Task: estimate the r²SCAN+D3(BJ) result for an atomically thin sheet of monoclinic germanium phosphide (2L).
Answer: hole mass (harmonic mean over directions) 0.947 m_e

Task: estimate the PBE0@PBE result for LiSiNO [Pca21].
Answer: theoretical widest gap near the Fermi level 7.606 eV and theoretical gap between filled and empty levels 7.606 eV